Calculated properties

compound, case, functional, remark, result
"MFM capacitor at 0 V (ferroelectric: tetragonal P4mm PbTiO₃ (001), both electrodes: Fe (001))", "17 cation planes thick, ending in TiO2, bcc Fe strained to fit the film, abrupt single-domain model", RPBE on r²SCAN+rVV10 geometries, "the same calculation in r2SCAN+rVV10 missed its lab check; carriers spilled into the film in r2SCAN+rVV10, so barriers and fields reflect a pinned band edge, not the interface; electrons in the film probably pin an interface's barrier; includes any change in the interface's bonding", change in the electron barrier on polarization switching (pointing away from the electrode minus toward it) 0.47 eV
"amorphous mixed oxide of indium, gallium and zinc in the atomic proportions 2:3:1", "Ga atom (bonded to 5 O; 3.89 Å from the defect) at an O vacancy with one H 5.5 Å away (charge +1; as H on metal; the missing O was bonded to 1 In and 2 Ga; the metals nearest to the vacant site are Ga at 1.8 Å, Ga at 2.1 Å, In at 2.3 Å, Ga at 2.8 Å and Ga at 3.3 Å)", HSE06 on r²SCAN geometries, such values missed their lab check; a learned potential made the glass, quadrupole coupling C_Q of ⁷¹Ga 21.0 MHz